Simulation summary

Crystal; Space group; System; Method; Nearest-neighbour Sb–Te distance, charge state +2 [angstrom]; Sb displacement from the ideal lattice site, charge state +2 [angstrom]; Nearest-neighbour Sb–Te distance, charge state +1 [angstrom]; Sb displacement from the ideal lattice site, charge state +1 [angstrom]; Nearest-neighbour Sb–Te distance, charge state 0 [angstrom]; Sb displacement from the ideal lattice site, charge state 0 [angstrom]
Mg3CdTe4; P-43m, #215; Sb-on-Cd substitution (Sb_Cd), an ordered alloy; HSE06; 2.88; 0.01; 2.96; 0.00; 2.93; 0.83